Computed values

1. Pt2SnBi3 (space group Pm): r²SCAN+rVV10 formation energy -0.32 eV per atom